clean Ru(0001), C atom (bonded to 3 H and C; one of 2 alike) of intact adsorbed 3-hexyne, surface coverage 0.99 nm⁻² / r²SCAN+rVV10 / C-H bond distance 1.09 Å / internuclear distance of the carbon-carbon bond 1.53 Å / perpendicular height above the outermost heavy atom of the adsorbate-free substrate 3.4 Å
H/Si(100)-(2×1) (1 ML, one H per dimer atom), C atom (in C2H6Ga; bonded to 3 H and Ga; one of 2 alike) of reacted GaMe3 (split into C2H6Ga (on Si) and CH3 (on Si)), surface coverage 0.85 nm⁻² / r²SCAN+rVV10 (remark: other products may be lower) / C-H bond distance 1.09 Å / C-Ga bond distance 1.97 Å / perpendicular height above the outermost heavy atom of the adsorbate-free substrate 3.5 Å
TiN(111) with a complete O monolayer at the would-be N positions and 1/3 ML of H bound to O, C atom (in C4H12N, which has no bond to the surface; bonded to 2 H, N and C) of reacted BuNH2 (turned into C4H12N (with H from the slab, with no bond to the surface)), surface coverage 1.08 nm⁻² / r²SCAN+rVV10 (remark: an idealized termination; other products may be lower) / C-H bond distance 1.09 Å / C-N bond distance 1.48 Å / internuclear distance of the carbon-carbon bond 1.52 Å / perpendicular height above the outermost heavy atom of the adsorbate-free substrate 3.3 Å
a-SiO₂ with OH coverage of 4.1 nm⁻², C atom (in C12H33HfN4; bonded to 2 H, N and C; C-N 1.48 Å, C-C 1.52 Å) of reacted Hf(NEtMe)4 (turned into C12H33HfN4 (with H from the slab, on O)), surface coverage 0.69 nm⁻² / r²SCAN+rVV10 (remark: one small patch, and a learned potential made the glass; the surface is metastable, as it has a lower form; other products may be lower) / C-H bond distance 1.09 Å / perpendicular height above the outermost heavy atom of the adsorbate-free substrate 0.7 Å